Simulation summary

Formula	Space group	Case	Functional	Remark	Result
Sn5C4Si	#8	-	BEEF-vdW	-	density of electronic states g(E) within roughly 0.2 eV on either side of the Fermi level 0.131 states/eV per atom
Al3NbMo4	#123	-1.5% biaxial strain in the (100) plane	PBEsol	-	density of electronic states g(E) within roughly 0.2 eV on either side of the Fermi level 0.610 states/eV per atom; strain energy 9.749 meV/atom; mean biaxial stress (tension positive) -6.680 GPa
CoNi2Cd	#123	-	LDA	-	density of electronic states g(E) within roughly 0.2 eV on either side of the Fermi level 1.003 states/eV per atom; ⟨v_F⟩ 2.676 10⁵ m/s; degree of spin polarisation around E_F -61.52 %; highest spin moment of any atom 1.704 Bohr magnetons
Ir3Co4	#160	-2% uniaxial strain along [1-100]	HSE06	-	density of electronic states g(E) within roughly 0.2 eV on either side of the Fermi level 0.420 states/eV per atom; degree of spin polarisation around E_F -1.43 %; highest spin moment of any atom 2.236 Bohr magnetons
Cu3AuSn6	#166	-	HISS	-	density of electronic states g(E) within roughly 0.2 eV on either side of the Fermi level 0.348 states/eV per atom
Y2PdMn3Ga4	P-4m2	-	HSE06	-	density of electronic states g(E) within roughly 0.2 eV on either side of the Fermi level 0.354 states/eV per atom; degree of spin polarisation around E_F 14.12 %; highest spin moment of any atom 4.353 Bohr magnetons
Al5N2P2As	#119	-	vdW-DF3-opt1	-	density of electronic states g(E) within roughly 0.2 eV on either side of the Fermi level 0.067 states/eV per atom
MoPt5Cu4	#123	+1% biaxial strain in the (001) plane	SOGGA	-	density of electronic states g(E) within roughly 0.2 eV on either side of the Fermi level 0.817 states/eV per atom
Ru2IrO6	#164	-1.6% biaxial strain in the (0001) plane	HSEsol+SOC	-	density of electronic states g(E) within roughly 0.2 eV on either side of the Fermi level 0.289 states/eV per atom
V2RuNi3	#123	-	LDA+SOC	-	density of electronic states g(E) within roughly 0.2 eV on either side of the Fermi level 1.260 states/eV per atom
Ti2Nb2Cu3	P3m1	-	r²SCAN	-	density of electronic states g(E) within roughly 0.2 eV on either side of the Fermi level 1.050 states/eV per atom
TiNbCo5Pt	#25	-	LDA	-	density of electronic states g(E) within roughly 0.2 eV on either side of the Fermi level 0.940 states/eV per atom
Pd4In3Sn3	P3m1	-	LDA	doubtful	density of electronic states g(E) within roughly 0.2 eV on either side of the Fermi level 0.362 states/eV per atom
BaScIn2O6	#148	-	OFR2	-	density of electronic states g(E) within roughly 0.2 eV on either side of the Fermi level 1.033 states/eV per atom
TiPd2	#139	-	LDA	-	density of electronic states g(E) within roughly 0.2 eV on either side of the Fermi level 0.716 states/eV per atom; ⟨v_F⟩ 3.186 10⁵ m/s
CrMnPt6	#123	-	PBEsol+SOC	-	density of electronic states g(E) within roughly 0.2 eV on either side of the Fermi level 1.080 states/eV per atom; highest spin moment of any atom 3.691 Bohr magnetons; largest orbital moment magnitude on any atom 0.175 Bohr magnetons
SrMnCdP	#129	on the lattice of SrMnZnP	r²SCAN	-	density of electronic states g(E) within roughly 0.2 eV on either side of the Fermi level 0.547 states/eV per atom; degree of spin polarisation around E_F -21.89 %; highest spin moment of any atom 2.092 Bohr magnetons
ScYAsSb	#160	-	r2SCAN+D3(BJ)	-	density of electronic states g(E) within roughly 0.2 eV on either side of the Fermi level 0.134 states/eV per atom
Sn3Se5Te	Cm	-	rev-vdW-DF2	-	density of electronic states g(E) within roughly 0.2 eV on either side of the Fermi level 0.514 states/eV per atom
Cd3SSeTe	Imm2	-	PBEsol	-	density of electronic states g(E) within roughly 0.2 eV on either side of the Fermi level 0.164 states/eV per atom
Ti4PdCu	#123	on the lattice of Zr4PdCu	PBEsol	-	density of electronic states g(E) within roughly 0.2 eV on either side of the Fermi level 0.841 states/eV per atom; shear modulus (VRH average) 32.20 GPa; Young's modulus (Voigt–Reuss–Hill average) 77.55 GPa; elastic constant C11 92.04 GPa; elastic constant C12 10.20 GPa; elastic constant C13 33.60 GPa
Ba2WAuO6	#12	-	BEEF-vdW	-	density of electronic states g(E) within roughly 0.2 eV on either side of the Fermi level 0.240 states/eV per atom
CrFe5Cu2	#139	-	r²SCAN	doubtful	density of electronic states g(E) within roughly 0.2 eV on either side of the Fermi level 0.690 states/eV per atom; degree of spin polarisation around E_F -61.71 %; highest spin moment of any atom 3.104 Bohr magnetons; local orbital moment on the most magnetic species 0.055 Bohr magnetons
Mn2Co4AlGe	#123	-	r²SCAN	-	density of electronic states g(E) within roughly 0.2 eV on either side of the Fermi level 0.438 states/eV per atom; degree of spin polarisation around E_F 61.31 %; highest spin moment of any atom 3.105 Bohr magnetons